{"formula": "TbAgSn", "sg": "P63mc", "xc": "r2SCAN", "ħω_max [meV]": 21}
{"formula": "rhombohedral CsPbF3", "xc": "r2SCAN", "remark": "signs depend on the cell's orientation", "r51 Pockels coefficient [pm/V]": 5.10, "r22 Pockels coefficient [pm/V]": 5.00, "r13 Pockels coefficient [pm/V]": 5.00, "r33 Pockels coefficient [pm/V]": 3.66}
{"formula": "K2WCl6 (potassium tungsten chloride)", "sg": "C2/m", "xc": "r²SCAN+U+rVV10 and HSE06", "highest polar LO phonon frequency [cm-1]": 344}
{"formula": "intermetallic Zr6GaBi2", "sg": "P-62m", "xc": "PBEsol+SOC", "Tc with μ* = 0.10 [K]": 0.00, "Tc with μ* = 0.16 [K]": 0.00}
{"formula": "FeSi-type RuSi", "sg": "P213", "xc": "r2SCAN", "dω/dP of the highest-frequency phonon [cm-1/GPa]": 2.2, "mode Grüneisen parameter γ(ω_max)": 1.12, "smallest Gruneisen parameter of phonon modes at 50 cm-1 and above": 0.8, "B_0 [GPa]": 222}
{"formula": "AgFeOSe", "sg": "P4/nmm", "xc": "r2SCAN", "remark": "has imaginary modes; may be too low, without LO-TO splitting", "max. phonon frequency [cm-1]": 576}
{"formula": "AsOF", "sg": "Cc", "xc": "r²SCAN+rVV10", "ΔH_f [eV/atom]": -1.75}
{"formula": "Ca4P2Te", "sg": "Fd-3m", "xc": "r²SCAN+rVV10", "constant-volume specific heat capacity at 298 K [J/(g K)]": 0.465}
{"formula": "Mg2V2O7 (magnesium vanadium oxide)", "sg": "P-1", "case": "electrons", "xc": "HSE06+SOC", "remark": "The electrons are so heavy that they may hop rather than move in bands, which the calculation assumes", "S at carrier concentration 1e+18 cm⁻³ and T = 900 K [μV K⁻¹]": -828, "S at carrier concentration 1e+19 cm⁻³ and T = 900 K [μV K⁻¹]": -629, "S at carrier concentration 1e+20 cm⁻³ and T = 900 K [μV K⁻¹]": -431, "S at carrier concentration 1e+21 cm⁻³ and T = 900 K [μV K⁻¹]": -233}
{"formula": "Y4N2Te2S", "sg": "C2/m", "xc": "r2SCAN", "ΔH_f [eV/atom]": -1.96}
{"formula": "Zr2Pd2GaBi", "sg": "I-42d", "xc": "r2SCAN", "wavenumber of the most intense infrared band [cm-1]": 214, "integrated intensity of the strongest infrared absorption band [km/mol]": 394, "infrared intensity sum [km/mol]": 1098, "highest polar LO phonon frequency [cm-1]": 225}
{"formula": "LaIr2Si2 (lanthanum iridium silicide)", "sg": "P4/nmm", "xc": "r2SCAN", "free-carrier plasma frequency [eV]": 4.0, "v_F,rms [×10⁶ m/s]": 0.45, "sum of the spin-up and spin-down DOS at the Fermi energy [per eV per atom]": 0.53, "electron-phonon interaction constant λ_el-ph": 0.62, "electron–phonon transport coupling constant λ_tr": 0.66, "phonon energy ħω where cumulative λ_tr(ω) reaches λ_tr/2 [meV]": 12}
{"formula": "A-type Pr2O3", "case": "at 600 K", "xc": "r2SCAN", "50% thermal conductivity accumulation frequency at 100 nm grain size [cm-1]": 85, "90% thermal conductivity accumulation frequency at 100 nm grain size [cm-1]": 355}
{"formula": "LaRhO3 (lanthanum rhodium oxide)", "sg": "Pnma", "case": "at 300 K", "xc": "r2SCAN", "median mean free path Λ of thermal energy carriers [nm]": 30, "median v_g (heat carriers) [km/s]": 2.8, "median relaxation time τ of the heat carriers [ps]": 10}
{"formula": "TaO (tantalum oxide)", "sg": "Pm-3m", "xc": "r2SCAN", "minimum tantalum–oxygen bond distance d_min [Å]": 2.10}
{"formula": "TiSnS3 (titanium tin sulfide)", "sg": "Pnma", "xc": "r²SCAN+SOC", "remark": "The undoped crystal's own electrons and holes change the coefficient by 10 μV/K or more up to 10¹⁹ per cm³ at 600 K and up to 10²⁰ at 900 K, and the second set's often at heavier doping and lower temperature too. Those values hang on the gap, and on giving electrons and holes the same relaxation time. r2SCAN usually makes a gap too narrow. HSE06 gives these bands a gap of 0.82 eV", "S_c (undoped, 300 K) [μV K⁻¹]": 627, "S_c (undoped, 600 K) [μV K⁻¹]": 394, "S_c (undoped, 900 K) [μV K⁻¹]": 296}